We ran r²SCAN+rVV10 on CH2F2 precursor or reactant on a fluorinated monoclinic HfO2(-111) surface with 18.3 fluorine atoms per nm² (non-dissociative adsorption, θ = 0.76 nm⁻²) (remark: the surface is metastable, as it has a lower form) and found that its shortest bond from adsorbate F to surface Hf is 2.41 Å, its largest change in C-F bond length on adsorption is 0.067 Å and its largest change in C-H bond length on adsorption is -0.004 Å.